Calculated properties

compound  space group  system  functional  remark  formation energy [eV/atom]  observed
LaGa3  C2/m  -  BEEF-vdW  doubtful: it includes the strain energy of another functional's geometry  -0.58  -
TaNb2Mo2W  C2/m  -  r²SCAN  -  -0.08  -
Hf2CuIn  I4/mmm  -  SOGGA  doubtful: it includes the strain energy of another functional's geometry  -0.20  -
Mg4Ac4Ge4IBr3  Pm  -  PET-OMat-S (machine-learned potential)  doubtful: it includes the strain energy of another functional's geometry  -1.09  -
Rh2B  Pnma  -  SG4  doubtful: it includes the strain energy of another functional's geometry  -0.23  -
Ba3Zn2Sn3Pb  Cm  -  r²SCAN  -  -0.64  -
HfTa2Ge2  P4/mbm  -  SCAN+rVV10  -  -0.50  -
Mo2Re2S5Te2Se  Pm  -  r2SCAN+D3(BJ)  -  -0.56  -
Au5Ag  Cmmm  -  HSE  doubtful: it includes the strain energy of another functional's geometry  -0.03  -
RuCo3  P-6m2  -  MACE-MPA-0 (machine-learned potential)  -  0.11  -
Au6Ag5In  Immm  -  GGA-PBEsol  -  -0.09  -
Hf2Zr2C3  P-1  -  r²SCAN  -  -1.00  -
SrPbSn2O6  I-42m  -  GGA-PBEsol  -  -1.92  -
K2HgCl4  C2/m  -  MACE-MPA-0+D3(BJ) (machine-learned potential)  -  -1.59  -
BaSr4Ca8  C2/m  -  r2SCAN-L  doubtful: it includes the strain energy of another functional's geometry  0.03  -
ScTaO4  P2/m  -  r²SCAN  doubtful: it includes the strain energy of another functional's geometry  -3.23  -
Ti2Ni  I4/mcm  -  HSE  doubtful: it includes the strain energy of another functional's geometry  -0.21  Ti2Ni (Fd-3m): formation enthalpy = -0.289 eV/atom (298 K)
InSbSe  Pm  nanosheet, 1 ML  PET-OMAD-S+D3(BJ) (machine-learned potential)  -  -0.06  -
BaSrPdAg3Ga4  I212121  -  PET-MAD-S 1.6 (machine-learned potential)  -  -0.42  -
Y6GeTe3Se2  C2/m  -  r²SCAN  -  -1.72  -
TiV3Ru8Ni4  I4/mmm  -  r2SCAN+rVV10  -  -0.21  -
Sn5S6Se4  C2/m  sheet, 1 layer  LDA  doubtful: it includes the strain energy of another functional's geometry  -0.37  -
ZrTe3 (zirconium tritelluride)  P21/m  -  LAK  doubtful: it includes the strain energy of another functional's geometry  -0.68  -
NbOBr2 (niobium oxydibromide)  C2  nanosheet, 1 ML  r2SCAN+D3(BJ)-ATM  -  -1.86  -
MgCdZn2S4  I-42m  -  HSE  -  -1.03  -
CaZnS2  Pmmn  -  WC  -  -1.40  -
Mn4CuAl5  P4/mmm  -  r²SCAN  -  -0.31  -
VPt4Pd2  C2/m  -  optB86b-vdW  doubtful: it includes the strain energy of another functional's geometry  -0.26  -
Cs2K2ZnBiSb  R3m  -  SevenNet-0 (machine-learned potential)  -  -0.38  -
NbMo3Co3  P-6m2  -  RPA@r2SCAN  -  -0.02  -
ScRhAs  Pnma  -  PET-MAD-S 1.6 (machine-learned potential)  -  -1.25  -
Pt3SeS5  Cm  sheet, 1 layer  LDA  doubtful: it includes the strain energy of another functional's geometry  -0.45  -